At the r2SCAN with half a core hole level, an O atom (neighbours Ga at 1.89 Å (which has 4 O), Ga at 1.97 Å (4 O), In at 2.16 Å (4 O); 2.27 Å from the defect) at an O vacancy (charge +2; the missing O was bonded to 2 In and 1 Ga; nearest metals Ga at 2.1 Å, In at 2.4 Å, In at 2.8 Å, Ga at 3.5 Å and In at 3.8 Å) in amorphous InGaZnO4 (cooled at 270 K/ps) (1 eV broadening, energy scale calibrated to ZnO's measured peak) (remark: such values missed their lab check; a learned potential made the glass; includes a lasting rearrangement of the glass) shows an onset of the O K-edge absorption (where the cross-section reaches 0.25 Mb) of 531.72 eV, a centroid of the O K-edge absorption (over 528 to 548 eV) of 538.85 eV, a peak energy of the O K-edge absorption (1st of 3 peaks) of 534.6 eV, a peak energy of the O K-edge absorption (2nd of 3 peaks) of 540.3 eV and a peak energy of the O K-edge absorption (3rd of 3 peaks) of 543.7 eV.